Simulation summary

monoclinic SrAl2O4 (strontium monoaluminate) (space group No. 4) was studied in diffusion Monte Carlo on cohesion (with LDA's fixed nodes, against r2SCAN), where its DMC correction to the cohesive energy equals 0.03 eV atom⁻¹.

Within r2SCAN, monoclinic GaNiLa (space group No. 14) is found to have a modulus of rigidity (G) of 25 GPa and an elastic modulus of 66 GPa.

Within r2SCAN+rVV10, orthorhombic SnTiY2O7 (space group No. 74) is found to have a B_0 of 198 GPa.

Within r2SCAN, under hydrostatic pressure, KO2 (space group Immm) is found to have a hydrostatic bulk modulus of 26.9 GPa.

rhombohedral Al3Dy (space group No. 166) was studied in r2SCAN, where its ΔE_f equals -0.47 eV atom⁻¹.

cubic BiCoTi (space group No. 216) was studied in the relaxation of a second structure type (r2SCAN), where its E_g (DFT, PbFCl-type) equals 0.00 eV.

trigonal SnRb2As2Se6 (space group No. 147) was studied in r2SCAN+rVV10, where its B_0 equals 28 GPa.

orthorhombic HfSbTe (space group No. 71) was studied in r2SCAN+rVV10, where its density ρ equals 9.44 g cm⁻³, its decomposition energy ΔE_d (compound minus competing phases) equals -22 meV atom⁻¹, its cohesive energy equals 4.75 eV atom⁻¹ and its DOS(E_F) equals 0.15 per eV per atom.

cubic Ru7Sc4Ge6 (space group No. 229) was studied in LDA, where its magnetic moment equals 0.00 μ_B/atom.

ferroelectric LiTaO3 (space group R3c) was studied in DD-RSH-CAM with spin-orbit coupling, where its theoretical smallest vertical gap relative to the band gap E_g, both from DD-RSH-CAM equals 0.02 eV.

Within PBEsol+DMFT at 600 K with a fixed double counting, paramagnetic, tetragonal VNb7 (space group No. 139) is found to have a paramagnetic DMFT band gap of 0.0 eV, a ratio of the DMFT effective mass to the band mass of 1.20, a DMFT-calculated electronic heat capacity coefficient per f.u. of 34.9 mJ/(mol K²), a largest DMFT instantaneous on-site magnetic moment (z component) of 1.99 Bohr magnetons and a max. long-lived local moment m_z (DMFT, PM phase) of 0.65 Bohr magnetons.

Within r2SCAN, cubic Zn4Ni4Sr3 (space group No. 217) is found to have a ΔE_f of -0.20 eV atom⁻¹.

Within r2SCAN, MnP-type MoAs (space group Pnma) is found to have a magnetic moment of 0.00 μ_B/atom.

Within r2SCAN, cubic PaTl3F8 (space group No. 221) is found to have a ΔE_f of -3.05 eV atom⁻¹.

Within r2SCAN+rVV10, tetragonal MgNa2H4 (space group No. 139) is found to have an average volume per atom of 12.1 A^3/atom.

Within r2SCAN+rVV10, tetragonal ordered Cd0.75Zn0.25Te (space group No. 121) is found to have a magnetic moment of 0.00 μ_B/atom.